Simulation summary

When ordered GaP₀.₂₅As₀.₂₅Sb₀.₅ (space group Cm, #8) is calculated with MACE-MPA-0 (machine-learned potential), the lowest zone-centre optic mode frequency (negative when imaginary) is 50.29 1/cm.
When Na2CO3 (space group C2/m) is calculated with GGA-PBE (remark: doubtful), the lowest zone-centre optic mode frequency (negative when imaginary) is -81.83 1/cm.
When TaWCo4 (space group F-43m) is calculated with EAM (force field), the lowest zone-centre optic mode frequency (negative when imaginary) is 63.82 1/cm.
When lanthanum copper oxysulfide (LaCuOS) (space group P4/nmm, #129) is calculated with GGA-PBE, the lowest zone-centre optic mode frequency (negative when imaginary) is 61.13 1/cm, the mean high-frequency relative permittivity is 7.376 and the polarization-averaged long-wavelength refractive index is 2.716.